Calculated properties

## Ca3Pd4Al4 (I-42m), neutral calcium vacancy (V(Ca)), 33-atom cell, from the pure elements
r²SCAN+D3(BJ) results
formation energy E_f: 3.0 eV